First-principles data

According to PET-MAD-S 1.6+D3(BJ) (machine-learned potential), MgZn₄Se₄Te (Imm2) (-3.6% isotropic strain within the (001) plane) has an elastic strain energy of 14.87 meV/atom and a ⟨σ_∥⟩ (tension positive) of -2.882 GPa.
At the r²SCAN+D3(BJ) level, C₁₄H₂₄Pb₂ (C2/m) shows a mean atomic volume of 10.8 Å3/atom.
According to MACE-MPA-0 (machine-learned potential), RuCu2Al4 (Cmmm) has a ΔE_f of -0.40 eV per atom.
At the r2SCAN level, MnFe₂Cd (P4/mmm) shows a ΔE_f of 0.25 eV per atom.
According to rVV10, C₉H₃F₂NO₂S (C2/c) has a shear modulus (VRH average) of 4.33 GPa, an aggregate Young's modulus Y (VRH) of 11.70 GPa and a ν_H of 0.351.
According to SevenNet-l3i5 (machine-learned potential), Cr₄CoRh (F4̄3m) has a compression modulus of 203 GPa.
According to r2SCAN, Cd₅Pb₂Se₇ (R3m) has a mean atomic volume of 31.6 Å3/atom.
At the LAK level, Rh₂CuAl (P2/m) shows a calculated electronic band gap of 0.00 eV.